We ran rVV10 on neutral V_Tl in thallium trichlorostannate (TlSnCl3) in R-3 (30 atoms/cell) and found that its total spin magnetic moment of the cell is 0.999 μB and its largest on-site spin moment is 0.214 μB.